Simulation summary

orthorhombic W<sub>3</sub>Ge<sub>4</sub>Si<sub>2</sub> (C222, No. 21) / DFT-HSE06 (remark: doubtful: it includes the strain energy of another functional's geometry) / heat of formation: 0.02 eV atom⁻¹
monoclinic CuAuCs<sub>2</sub>Se<sub>2</sub> (C2/m, No. 12) / DFT-PBEsol / polycrystalline shear modulus in the Voigt-Reuss-Hill approximation: 6.02 GPa / Young's modulus E in the Hill approximation: 16.01 GPa / ν<sub>H</sub>: 0.329 / polycrystalline P-wave velocity: 2.146 km s⁻¹ / polycrystalline transverse sound velocity: 1.082 km s⁻¹
Ca4AsTe2Cl (I4/mmm), on the lattice of Ca4SbTe2Cl / DFT-PBEsol (remark: without LO-TO splitting) / top zone-centre optical mode: 207 1/cm
PdNiGe2 (Pmc21) / r2SCAN+rVV10 / density of states N(E) averaged over approximately E<sub>F</sub> ± 0.2 eV: 0.291 states/eV per atom
BiGaF6 (R-3), +0.5% biaxial strain in the (11-20) plane / PBE0+SOC (remark: doubtful: the k-points may have missed a band edge, or a crossing of bands) / calculated bandgap: 6.30 eV
AgTlSnF6 (P312) / optB88-vdW / calculated bandgap: 2.63 eV
Ni8Al3B (P422) / DFT (LDA) / calculated bandgap: 0.00 eV
tetragonal ordered HgSn<sub>0.5</sub>Ge<sub>0.5</sub>As<sub>2</sub> (I-4, No. 82) / SevenNet-0 (machine-learned potential) / frequency of the lowest Γ-point optical mode (negative values denote imaginary frequencies): 28.17 1/cm
Al5P2As3 (Imm2) / GFN1-xTB (tight binding) / frequency of the lowest Γ-point optical mode (negative values denote imaginary frequencies): 61.06 1/cm
tetragonal In<sub>3</sub>IrLa (I4mm, No. 107) / SevenNet-0 (machine-learned potential) / mean atomic volume: 25.3 Å³ per atom
rhombohedral In<sub>2</sub>S (R-3m, No. 166) / BLYP (remark: doubtful: it relaxed to a cell whose proportions differ from the given one's by over 8%) / density of states N(E) averaged over approximately E<sub>F</sub> ± 0.2 eV: 0.048 states/eV per atom
tetragonal In<sub>2</sub>Nb (P4/mmm, No. 123) / vdW-DF-C09 / density of states N(E) averaged over approximately E<sub>F</sub> ± 0.2 eV: 0.375 states/eV per atom / average Fermi velocity: 5.804 10⁵ m/s / ħω_p (directional average): 4.252 eV / free-carrier plasma energy in the ab plane: 4.926 eV / intraband plasma frequency ω<sub>p</sub> (E ∥ c): 2.388 eV / mean ρ<sub>0</sub> × λ over crystal directions: 18.34 10⁻¹⁶ Ω m²